First-principles data

| compound | space group | functional | formation energy [eV/atom] | measured |
|---|---|---|---|---|
| CdGaInTe4 | I-4 | DFT-PBEsol | -0.32 | - |
| Rh6TaTi | Fm-3m | PET-OMAD-S (machine-learned potential) | -0.64 | - |
| PSnSr | P4/nmm | DFT-PBEsol | -0.78 | - |
| C2VW | P-6m2 | DFT-PBEsol | -0.20 | - |
| CaF6Pb | Fm-3m | DFT-PBEsol | -2.69 | - |
| ordered PbMo0.5W0.5O4 | I-4 | DFT (LDA) | -2.17 | - |
| Mo2PSi | P-6m2 | PET-MAD-S 1.6 (machine-learned potential) | -0.53 | - |
| ILi | P6_3mc | SCAN | -1.50 | ILi (cubic, Fm-3m): formation enthalpy -270.3 kJ/mol (298 K) |